DFT results

With r2SCAN + spin-orbit coupling, we obtain for holes in Ca4In2N (I41/amd) (remark: The undoped crystal's own electrons and holes change the coefficient by 10 μV/K or more up to 10²⁰ per cm³ at 300 K, up to 10²¹ at 600 K and up to 10²¹ at 900 K, and the second set's often at heavier doping and lower temperature too. Those values hang on the overlap, and on giving electrons and holes the same relaxation time. r2SCAN can close a real gap. HSE06 gives these bands no gap) a S at carrier concentration 1e+18 cm⁻³ and T = 600 K of 22 uV/K, a S at carrier concentration 1e+19 cm⁻³ and T = 600 K of 22 uV/K, a S at carrier concentration 1e+20 cm⁻³ and T = 600 K of 22 uV/K and a S at carrier concentration 1e+21 cm⁻³ and T = 600 K of 22 uV/K.
With HSE06 + spin-orbit coupling, we obtain for hole transport in BaCuSb (P63/mmc) a S at carrier concentration 1e+18 cm⁻³ and T = 600 K of 17 uV/K, a S at carrier concentration 1e+19 cm⁻³ and T = 600 K of 44 uV/K and a S at carrier concentration 1e+20 cm⁻³ and T = 600 K of 69 uV/K.